First-principles data

At the r2SCAN+U level, Ba16Mn7SnO32 [C2/m] shows an atomic volume of 15 Å3/atom. At the r2SCAN meta-GGA level, the (221) surface of ScPd [Pm-3m, #221] shows an electron work function of 3.4 eV. According to r2SCAN+U, Cr8Hf7SnF48 [I4/mmm, #139] has a density of 4.06 g cm⁻³ and an E_compound − E_competing phases of 71 meV atom⁻¹. According to r2SCAN meta-GGA, the (100) surface of Hg4TeSe3 [Pmn21, #31] has an E_surf of 0.1 J/m2.